Computed values

Formula, System, Functional, Remark, "W 4f7/2 binding energy (referenced to the Fermi level, calibrated to one measured line) [eV]", W 4f7/2 binding energy shift relative to the substrate peak [eV]
W(110) (clean surface), "surface W atom (bonded to 10 W, and to N and C of the adsorbate; 0.1 Å above the adsorbate-free surface's top heavy atom) beside reacted SiH2(NEt2)2 (split into C8H21N2Si (on W) and H (on W)), coverage 0.67 × 10¹⁴ cm⁻²", RPBE ΔSCF on r²SCAN+rVV10 geometries, "its lab check passed, but had no case like this; other products may be lower", 31.42, 0.03